| Compound | Case | Functional | Bader charge on the reacting Cu atom in the transition state [e] | Bader charge on the reacting Ru atom in the transition state [e] | Bader charge on the reacting C atom in the transition state [e] |
|---|---|---|---|---|---|
| bare Cu(100) | reaction Ru(tmm)(CO)3 → Ru(tmm)(CO)2* + CO* (Ru(tmm)(CO)3 = tricarbonyl(trimethylenemethane)ruthenium) at a full inhibitor layer of (dimethylamino)trimethylsilane (bound by SiMe3(NMe2) → SiC5H14N* + ½ H2; 2.0 per nm²), 1.01 nm² cell | r2SCAN+rVV10 | 0.00 | 0.85 | 1.11 |